Computed values

formula & space group & case & functional & remark & result \\
\hline
ZnTiHfN & No. 63 & - & r²SCAN & - & K$_0$ 169 GPa \\
In$_3$Rh$_2$Ir(010) & No. 65 & 19.7 Å film & r2SCAN+SOC & doubtful: it includes the strain energy of another functional's geometry & E$_{surf}$ 1.34 J m-2 \\
Hf$_4$GeSi & No. 97 & neutral germanium vacancy defect, 24-atom cell & vdW-DF-C09 & - & N(E) within ~0.4 eV of E$_F$ 0.557 states/eV per atom \\
Ba2Pt6GeAs & R-3m & (11-20) surface, 10.0 Å film & HSE06 & - & theoretical energy band gap 0.00 eV \\
Sn$_3$Pt$_2$RhLa$_3$(10$\bar{1}$0) & No. 189 & 19.7 Å film & r²SCAN & - & N(E) within ~0.2 eV of E$_F$ 0.383 states/eV per atom \\
RuNb$_2$Ta$_2$ & No. 12 & - & MACE-MPA-0 (machine-learned potential) & - & average volume per atom 17.2 Å^3/atom \\
Ba2Bi2O2Te3 & C2/m & neutral Te vacancy (6-fold site), 27-atom cell, from the pure elements & rMS-RPBEl & doubtful: it includes the strain energy of another functional's geometry & defect formation enthalpy ΔH$_f$ 1.82 eV \\
PdAsO$_4$ & No. 109 & - & GGA-PBEsol & - & N(E) within ~0.4 eV of E$_F$ 0.327 states/eV per atom; Voigt–Reuss–Hill shear modulus 48.60 GPa; polycrystalline Young's modulus (Hill) 133.6 GPa; elastic stiffness c11 277.1 GPa; elastic stiffness c12 45.32 GPa; elastic stiffness c13 159.4 GPa \\